Computed values

With PET-OMAD-S (machine-learned potential), we obtain for trigonal VTa₃Hf₂C₆ (P3m1, trigonal) (remark: without LO-TO splitting) a maximum zone-center phonon frequency (no LO-TO splitting) of 706 cm^-1.
Calculations on tetragonal Zr₂Hf₂O (P4/mmm, tetragonal) with SevenNet-0 (machine-learned potential) yield a V/N of 18 A^3/atom.
Calculations on rhombohedral Cu₄BeS₄Te (R3m, rhombohedral) with r2SCAN yield a lowest zone-center optical phonon frequency (negative if imaginary) of 40.84 cm^-1.
With HSE06, we obtain for rhombohedral Al₂In₂Sc₃N₇ (R3̄m, rhombohedral) ((0001) in-plane biaxial strain of +2%, no out-of-plane cell relaxation) a calculated lowest direct bandgap of 2.400 eV, a strain-induced change in total energy of 14.55 meV/atom and an average in-plane stress (tensile positive) of 10.39 GPa.